- AlGaIn2N4 (P3m1, No. 156), (0001) plane strained biaxially by -1%: MS2 hole mass (harmonic mean over directions) 0.279 m_e